Calculated properties

| Compound | Space group | Functional | Heat of formation [eV/atom] |
|---|---|---|---|
| Sr<sub>2</sub>CaCd | P4/mmm, No. 123 | r²SCAN | -0.17 |
| Na<sub>2</sub>CdGeS<sub>4</sub> | I-4, No. 82 | HSEsol | -0.89 |
| CrV2O4(O2) | Pc | r2SCAN+U | -1.87 |
| Ta3V2B2 | Cmmm | r²SCAN | -0.51 |
| SrBe(OH)4 | P21 | r2SCAN+rVV10 | -1.92 |
| NbNiB | Pnma, No. 62 | PBE | -0.59 |
| LiOsWO<sub>6</sub> | Cmmm, No. 65 | r²SCAN | -1.84 |
| Tl<sub>2</sub>Cu<sub>2</sub>HfTe<sub>4</sub> | Ibam, No. 72 | r2SCAN+rVV10 | -0.40 |